Calculations on (cyclopentadienyl)tris(dimethylamido)hafnium adsorbed on a full inhibitor layer of butyl(dimethylamino)dimethylsilane (bound by SiMe2(nBu)(NMe2) + H* → SiC6H15* + C2H7N; 2.1 per nm²) on amorphous SiO2 with 4.1 OH per nm² (1.45 nm² cell) with ωB97M-V//r²SCAN+rVV10 (remark: not checked against measurements; one patch of a glass that a learned potential made; the slab has a lower form) yield a molecular adsorption energy (negative if bound) of -0.92 eV.